DFT results

* Al2Si2Y (space group P-3m1, trigonal), r2SCAN-optimized geometry: HSE06 mean Fermi velocity 8.81 ×10⁵ m/s
* the aqueous reaction HOOCCOOH + Ti(OH)3(NHTi(OH)3) → Ti(OH)3(OC(O)(C(O)(OH))) + Ti(OH)3(NH2), undissociated molecules at 1 mol/L in pure water, no explicit solvent: ωB97M-V/SMD//B3LYP-D4 (remark: checked against only a few measurements) Gibbs energy of reaction at 25 °C -78.4 kJ/mol, electronic energy of reaction -69.7 kJ/mol
* pristine hexagonal La2O3(0001), surface O atom (bonded to 6 La; 2.1 Å below the surface's top heavy atom; one of 9 alike): HSE06 ΔSCF on r2SCAN+rVV10 geometries (remark: its lab check passed, but had no case like this; a little less sure, as it converged slowly) core-level O 1s binding energy (from the vacuum level, calibrated to one measured line) 532.84 eV
* the reaction Ru(Me-amd)2(CO)* → Ru(Me-amd)2* + CO* on Ru(10-15), Me-amd: N,N'-dimethylacetamidinate: harmonic transition-state theory on RPBE//rev-vdW-DF2 (remark: an earlier saddle may be higher) log10 of the forward rate constant in s⁻¹ (200 °C) 13.0, log10 of the forward rate constant in s⁻¹ (300 °C) 13.1, log10 of the forward rate constant in s⁻¹ (400 °C) 13.1, log10 of the backward rate constant in s⁻¹ (300 °C, per site at unit coverages) 11.7
* H_i defect in amorphous In-Ga-Zn oxide, cation ratio In:Ga:Zn = 1:2:1: HSE06 (remark: a learned potential made the glass; the activation energy is too high, to judge by measurements) standard deviation over samples of the long-range migration barrier from the deepest site (charge +1) 0.16 eV
* Co(Me-amd)2 adsorbed on Si-terminated CoSi2(111), Me-amd: N,N'-dimethylacetamidinate: optB88-vdW//rev-vdW-DF2 (remark: the same calculation in rev-vdW-DF2 missed its lab check) adsorption energy (negative if bound) -4.09 eV, formation energy (against Co(s), CH4(g), NH3(g) and H2(g)) 6.28 eV
* silicon-I, Ta_Si, charge 0, spin 1/2, about D2d symmetry, nucleus: Si with 4 Si at 2.36 Å, 8.04 Å from the atom with the most spin, mean of 8 alike: DD-PBE0 on HSE06 geometries net spin on the atom (in its Voronoi cell) 0.001 electrons
* organosilicate glass (SiCOH) with one methyl group to each Si (modelled as Si22C22O33H66), reaction Si-O + H2 → Si-H + H-O of one molecule with one Si-O bond, at one 1.63 Å bond picked for a low product, with the attacked Si bonded to 3 O and 1 C, and the leaving O to 2 Si at an angle of 135° to the bond, at the transition state: r2SCAN+rVV10 (remark: the glass is a bond-switching model) Bader charge of the attacked Si 3.07 e, Bader charge of the leaving O -1.54 e, Bader charge of the molecule's attacking H -0.62 e, Bader charge of the transferred H 0.57 e
* N dangling bond (backed by two Si) with Se in place of the N near the interface of SiO2 on Si3N4, d_int = 6.0 Å (in a-Si3N4, from interface #2): r²SCAN (remark: one site in one model; the glass itself may hold the carrier; the same calculation in HSE06 missed its lab check) transition level above valence band of amorphous Si3N4 (+1/0) 0.03 eV
* a-SiCN:H (39 at.% H, Si36N22C28H54), reaction Si-N + H2 → Si-H + H-N of one molecule with one Si-N bond, at one 1.73 Å bond picked as typical, with the attacked Si bonded to 2 N and 2 C, and the leaving N to 1 H and 2 Si at angles of 121° and 123° to the bond, at the transition state: r2SCAN+rVV10 (remark: the glass is a bond-switching model) imaginary wavenumber with the rest of the glass held still 1039 cm-1, distance from the attacked Si to the leaving N 1.88 Å, distance from the attacked Si to the molecule's attacking H 1.82 Å, distance from the molecule's attacking H to the transferred H 1.22 Å, distance from the leaving N to the transferred H 1.16 Å
* N on O's site in amorphous InGaZnO4 of low density (5.53 g/cm³), charge +1, as N bonded to an O, with O bonded to Zn at 2.04 Å, Ga at 2.11 Å, In at 2.42 Å, and N bonded to Ga at 1.93 Å, Zn at 1.99 Å, In at 2.56 Å: r²SCAN (remark: a learned potential made the glass; the holes would rather be in the valence band) O-N bond length 1.560 Å, highest harmonic wavenumber of the defect's atoms, with the host held 700 cm-1, Bader charge of that O -0.91 e, Bader charge of that N -0.91 e
* benzotriazole adsorbed on a free monolayer of MoS2, undissociated, 0.72 molecules/nm²: r2SCAN+rVV10 shortest nonbonded distance from adsorbate N to surface S 3.27 Å
* w-aluminum nitride, Al_N, charge +1, spin 3/2, about C3v symmetry, nucleus: N with 4 Al at 1.85 to 1.90 Å, 3.46 Å from the atom with the most spin, mean of 3 alike: HSE06 principal ¹⁴N hyperfine value (smallest in size) 2.62 MHz, principal ¹⁴N hyperfine value (middle in size) 2.63 MHz, principal ¹⁴N hyperfine value (largest in size) 4.67 MHz, core-polarization part of the isotropic ¹⁴N hyperfine coupling -0.55 MHz
* RhCl(PF3)2 + Zn(C2H5)2 → Rh(C2H5)(PF3)2 + Zn(C2H5)Cl (gas-phase ligand exchange): ωB97M-V//ωB97X-D3(BJ) (remark: not checked against measurements) reaction enthalpy at 298 K -98.0 kJ/mol, Gibbs energy of reaction at 100 °C and 1 bar -91.3 kJ/mol, Gibbs energy of reaction at 200 °C and 1 bar -89.9 kJ/mol, Gibbs energy of reaction at 300 °C and 1 bar -88.4 kJ/mol, Gibbs energy of reaction at 400 °C and 1 bar -87.1 kJ/mol
* titanium aluminide (space group P4/mmm, tetragonal), randomly distributed substitutional Al on Ti sites, concentration 6% on the titanium sublattice, 2.9 per 100 sites overall: GGA-PBEsol density 3.88 g/cm³, volume change from the perfect crystal with as many sites (uncertain by 0.5 points or more) -0.1 %
* Lu5Sn3 (space group P63/mcm, hexagonal), r2SCAN-optimized geometry: r2SCAN + Boltzmann transport with a constant relaxation time (remark: this method missed its lab check on Hall coefficients for a constant mean free path; may not be converged) ordinary weak-field Hall coefficient at 295 K (negative if electron-like) (field along a) -19.9 ×10⁻¹⁰ m³/C, ordinary weak-field Hall coefficient at 295 K (negative if electron-like) (field along c) -8.99 ×10⁻¹⁰ m³/C, ordinary weak-field Hall coefficient at 295 K (negative if electron-like) (averaged over directions) -16.3 ×10⁻¹⁰ m³/C
* third intermediate in the aqueous cleavage of the Si-N bond of Si(NH2)F2-N(SiH3)2 (a cluster model of silicon nitride) by H3PO4, 3 further explicit waters, etchant at 1 mol/L, associative path; at this point: adduct: B3LYP-D4/C-PCM Si-N distance (bond to the leaving group) 1.800 Å
* SiOCN (amorphous, 11 at% H, model formula Si40O40N18C10H14), one H2O molecule, at one cell's bottleneck, in a ring of 9 Si, 2 C, 2 N and 5 O atoms, centred 2.24 Å from the nearest atom of the undisturbed glass, closest contact O to H 2.26 Å: rev-vdW-DF2 on r2SCAN+rVV10 geometries (remark: not checked against measurements; the glass is a bond-switching model; for the intact gas, which may also react with the glass) barrier to permeation (highest point of the easiest path through the glass, relative to the free gas) 0.19 eV, barrier to diffusion (highest point of the easiest path through the glass, relative to the lowest site) 0.92 eV
* bare W(110), bis(ethylbenzene)molybdenum adsorbed on a full inhibitor layer of aniline (bound by aniline → C6H6N* + ½ H2; 2.0 per nm²), less one molecule per cell,, 1.48 nm² cell, gas at 10 Pa: transition-state theory on optB88-vdW//r2SCAN+rVV10 (remark: not checked against measurements; a structure isn't fully relaxed; with estimated vibrations) log10 of the equilibrium fractional coverage by the intact molecule, ignoring reactions (250 °C) 0.0
* molybdenum (space group Im-3m, cubic), Cu–vacancy pair moving on the Mo sublattice, path: the lowest for long-range travel: GGA-PBEsol (remark: this method missed its lab check) lowest principal value of the saddle's elastic dipole less the ground state's orientation average (positive if it expands the crystal) -4.7 eV, middle principal value of the saddle's elastic dipole less the ground state's orientation average (positive if it expands the crystal) 0.3 eV, highest principal value of the saddle's elastic dipole less the ground state's orientation average (positive if it expands the crystal) 1.7 eV
* a-SiO2 (4.1 OH/nm²), (cyclopentadienyl)tris(dimethylamido)hafnium adsorbed on a full inhibitor layer of trimethoxy(propyl)silane (bound by Si(nPr)(OMe)3 + H* → SiC5H13O2* + CH4O; 2.8 per nm²), in-plane cell area 1.45 nm²: transition-state theory on HSE06-D3(BJ)//r2SCAN+rVV10 (remark: not checked against measurements; one patch of a glass that a learned potential made; the slab has a lower form; with estimated vibrations) log10 of the rate constant of molecular desorption in s⁻¹ (150 °C) 11.9
* clean NiAl(110) slab, S atom (bonded to H and C, and to Ni of the surface) of intact adsorbed EtSH, coverage 1.08 × 10¹⁴ cm⁻²: PBEsol ΔSCF on r2SCAN+rVV10 geometries (remark: its lab check passed, but had no case like this) core-level S 2p3/2 binding energy (from the Fermi level, calibrated to one measured line) 163.67 eV
* GaN (wurtzite), Mg content 8.33% and Zr content 8.33% of cation sites, zero pressure, single Ga40Mg4Zr4N48 SQS realization, uniform (no nucleation or domain walls) switching through the layered hexagonal structure: HSE06 on r2SCAN+rVV10 geometries calculated band gap (at the transition state) 2.56 eV
* two-atom system of uncharged P and Nb in free space, lowest unrestricted SCF solution located: scalar-relativistic r2SCAN expectation value of S² (1.8 Å apart) 2.02, expectation value of S² (2 Å apart) 2.06
* intermediate in the aqueous cleavage of the B-O bond of [B(OH)3-OSiH3]⁻ (a cluster model of borosilicate glass) by acid hydrolysis with H3O⁺, 3 further explicit waters, etchant at 1 mol/L, dissociative path; at this point: with the bond broken and nothing in its place: ωB97M-V/SMD//B3LYP-D4 intrinsic atomic orbital charge on the central B 0.96 e, intrinsic atomic orbital charge on the leaving O -0.90 e
* a-Si3N4 with 4.3 NH2/nm² and 4.3 NH/nm², reaction N-[C2H6ClSi]* + HfCl4 → N-HfCl3* + [C2H6ClSi]Cl at a full inhibitor layer of dichlorodimethylsilane (bound by SiMe2Cl2 + H* → SiC2H6Cl* + HCl; 2.6 per nm²), 1.16 nm² slab cell, gas phase at 10 Pa: transition-state theory on rev-vdW-DF2//r2SCAN+rVV10 (remark: not checked against measurements; a higher saddle may lie on the way; its edge-sharing tetrahedra may be unusually reactive; one patch of a glass that a learned potential made; the slab has a lower form; with estimated vibrations) log10 of the net rate per site in s⁻¹, ignoring competing reactions (150 °C) -33.7, log10 of the net rate per site in s⁻¹, ignoring competing reactions (250 °C) -27.8, log10 of the net rate per site in s⁻¹, ignoring competing reactions (350 °C) -23.7
* tantalum monocarbide (space group Fm-3m, cubic), diffusion of interstitial Pt: optB86b-vdW on r2SCAN geometries (remark: not checked against measurements) migration barrier (in all three dimensions) 2.84 eV, solution energy at the highest saddle (against bulk Pt) 11.46 eV, energy of the true interstitial above the lowest form, where it takes a host atom's site 1.02 eV, migration barrier as a true interstitial, never resting on a host atom's site 1.85 eV
* t-HfO2:Dy (P42/nmc) with 6.25% Dy on the cation sublattice and 1.56% charge-compensating V_O on the O sublattice, stress-free, Hf30Dy2O63 SQS supercell, one configuration: r2SCAN+rVV10 mean Born effective charge of Dy 4.00 e, mean Born effective charge of Hf 5.25 e, mean Born effective charge of O -2.63 e
* HI on (2×1) Si0.5Ge0.5(100) with the dimer dangling bonds saturated by hydrogen, one H per dimer atom, undissociated, 0.82 molecules/nm²: HSE06-D3//r2SCAN+rVV10 (remark: not checked against measurements; one random arrangement of the alloy) adsorption energy (negative if bound) -0.33 eV
* Al3N4Y (space group Cm, monoclinic), Fe_Y, alloy with ordered site occupancies: r²SCAN Bader charge of the Fe atom (defect charge +2) 1.50 e, Bader charge of the Fe atom (defect charge +1) 1.49 e, Bader charge of the Fe atom (defect charge 0) 1.47 e, Bader charge of the Fe atom (defect charge -1) 1.14 e
* the gas-phase dissociative ionization e⁻ + CoMe(CO)3 → Co(CO)3⁺ + CH3 + 2 e⁻: B2GP-PLYP-D3(BJ)//ωB97X-D3(BJ) (remark: not checked against measurements; a ground state's spin is unsure) thermochemical threshold energy at 0 K 9.88 eV
* Cu2LaMg (space group P63/mmc, hexagonal), r2SCAN-optimized geometry: r²SCAN product ρλ of resistivity and mean free path (constant mean free path, along a) 10.6 ×10⁻¹⁶ Ω m², product ρλ of resistivity and mean free path (constant mean free path, along c) 23.9 ×10⁻¹⁶ Ω m², product ρλ of resistivity and mean free path (constant mean free path, from the conductivity's mean over directions) 13.0 ×10⁻¹⁶ Ω m²